Computed values

ScAl (space group Pm$\bar{3}$m), Co diffusion by exchange with a vacancy, on the Sc sublattice, in a pair with one Sc vacancy
functional: RPBE on r2SCAN geometries
local magnetic moment on Co in the most stable configuration: 0.1 Bohr magnetons

Ru (ruthenium) (space group P6$_3$/mmc), Co impurity on the (0001) surface, (01$\bar{1}$9) vicinal slab, no reconstruction, alternating A/B steps, avg. terrace width 10.5 Å, step type: B (close-packed, triangular microfacet), coverage: 1 Co per 8.1 Å of step, configuration: step-attached adatom
functional: DFT-PBEsol
Co magnetic moment: 1.6 Bohr magnetons